We ran DFT (r2SCAN) on Ba7Fe(BO3)6 [P-1] and found that its site moments (Fe) is 3.31 μB. When the (001) surface of ScRhGe [#62] (Sc termination above Ge) is calculated with DFT (r2SCAN), the tensile surface stress averaged over directions is 0.8 N/m. When the (100) surface of NaCl-type ThSb (ThSb termination above ThSb) is calculated with r²SCAN+rVV10, the outer atoms move out from slab middle (Sb) is 0.24 Å and the outer atoms move out from slab middle (Th) is -0.20 Å. When the (110) surface of Sc2SiS [#63] (Sc termination above S, Sc and Si) is calculated with DFT (r2SCAN), the tensile surface stress averaged over directions is 1.2 N/m. When the (11-20) surface of Ba2LaSbO6 [#148] (a half layer of O termination above O) is calculated with DFT (r2SCAN), the filled surface states above valence top is 0.35 eV, the empty surface states below conduction bottom is 1.25 eV and the tensile surface stress averaged over directions is 0.4 N/m. We ran DFT (r2SCAN) on the (001) surface of RbGaCr2O8 [C2/m] (ending in half a plane of Rb over O) and found that its filled surface states above valence top is 0.16 eV and its tensile surface stress averaged over directions is -0.2 N/m. We ran r²SCAN+rVV10 on the (10-1) surface of Au3F8 [P21/c] (ending in F over AuF2, F and Au, from the bulk band edges) and found that its ionization energy is 8.31 eV. We ran DFT (r2SCAN) on the (001) surface of La3Cu2Sn2 [#71] (La termination above Sn) and found that its outer atoms move out from slab middle (La) is -0.15 Å.